DFT results

LiAg₆Cd (C2/m) was studied in r²SCAN, where its mass per unit volume equals 9.21 g/cm^3, its energy relative to competing phases equals 2 meV per atom, its cohesive energy equals 2.57 eV per atom and its Fermi-level density of states equals 0.27 per eV per atom.